First-principles data

| Formula | Space group | Case | Theory | Remark | Result |
|---|---|---|---|---|---|
| stannite CZTSe | - | I substitutional on Se, 1 in 20 | AM05 | doubtful | total spin magnetic moment of the cell 0.248 μB; maximum spin magnetic moment on a single atom 0.034 μB |
| GaAl5P6 | C222 | neutral P interstitial, 24-atom cell | r2SCAN+D3(BJ) | doubtful | total spin magnetic moment of the cell 0.957 μB |
| Lu2FeAl3 | R-3m | neutral missing Lu atom, 24-atom cell | DFT (PBE) | doubtful | total spin magnetic moment of the cell 7.04 μB |
| CrBO3 (chromium(III) borate) | R-3c | Sn substitutional on Cr, 1 in 8 | DFT (r2SCAN) | - | total spin magnetic moment of the cell 22 μB; maximum spin magnetic moment on a single atom 2.621 μB |
| Bi2Sb2SeTe5 | - | neutral Te-on-Sb antisite (next to 6 Te) in a sheet, 20-atom cell | RPBE | doubtful | total spin magnetic moment of the cell 0.236 μB; maximum spin magnetic moment on a single atom 0.052 μB |
| TiO2 (titania) | Cmmm | Bi substitutional on Ti (site 2 of 2), under +3% of biaxial strain in the (110) plane, 1 in 8 | DFT (LDA) | doubtful | total spin magnetic moment of the cell 0.428 μB; maximum spin magnetic moment on a single atom 0.050 μB |
| InGa2AlO6 | R3 | neutral missing Ga atom (site 2 of 2), 40-atom cell | DFT (PBE) | - | total spin magnetic moment of the cell 3 μB; maximum spin magnetic moment on a single atom 0.409 μB |
| Ba2ZrTiO6 | Fm-3m | N substitutional on O, 16.7% N | DFT (PBE) | - | total spin magnetic moment of the cell 1 μB; maximum spin magnetic moment on a single atom 0.514 μB |
| ordered Ga0.5Al0.5N | P3m1 | neutral missing Al atom, 36-atom cell | PBE+D3(BJ) | - | total spin magnetic moment of the cell 3 μB; maximum spin magnetic moment on a single atom 0.240 μB |
| PtS2 (platinum(IV) sulfide) | - | Al substitutional on Pt in a sheet, 8.33% Al | DFT (PBE) | doubtful: the moment doesn't fit the electron count, so bands are partly filled on this k-mesh | total spin magnetic moment of the cell 0.898 μB; maximum spin magnetic moment on a single atom 0.037 μB |
| NaLiTa2O6 | R3 | neutral Na vacancy, 40-atom cell | DFT (LDA) | - | total spin magnetic moment of the cell 0.981 μB; maximum spin magnetic moment on a single atom 0.079 μB |
| Na6PBi | P-6m2 | neutral missing Na atom (3-fold site), 24-atom cell | PBE+D3(BJ) | doubtful: the moment doesn't fit the electron count, so bands are partly filled on this k-mesh | total spin magnetic moment of the cell 0.556 μB; maximum spin magnetic moment on a single atom 0.144 μB |